Calculated properties

Compound	Symmetry	System	Functional	Remark	Result
KInS2	P3m1	-	hybrid DFT (HSE06)	-	calculated E_g 2.60 eV
Y2B	R-3m	-	mBEEF	-	calculated E_g 0.00 eV
Cs2Li4Br5Cl	I-42m	-	DFT (PBEsol)	-	total (electronic + ionic) dielectric constant 6.0
ZrCdIn2	P4/mmm	-	DFT (PBEsol)	doubtful	mean Fermi speed 6.962 10⁵ m/s
chalcopyrite silver aluminum selenide	-	+2% [100] uniaxial strain, lateral dimensions fixed	DFT (r2SCAN)	-	energy relative to the unstrained structure 2.362 meV atom⁻¹; uniaxial normal stress (compression negative) 1.521 GPa
Mg3Mn3Se4Te2	P3m1	-	HISS	not the ground state	net magnetization 1.25 μB/atom
TiMoZn4	P4/mmm	-	DFT (PBEsol)	-	ρλ perpendicular to the c-axis 10.94 10⁻¹⁶ Ω m²; ρλ figure of merit for c-axis transport 22.75 10⁻¹⁶ Ω m²; Poisson's ratio (Voigt–Reuss–Hill average) 0.337; isotropic aggregate V_P 5.036 km/s; S-wave velocity of the polycrystalline material 2.495 km/s; Debye temperature derived from elastic moduli 344.5 K
CaLaRu2Sn2	P4mm	+4.5% biaxial strain in the (001) plane	MACE-MPA-0 (machine-learned potential)	-	lowest zone-centre optic mode frequency (negative when imaginary) 62.53 1/cm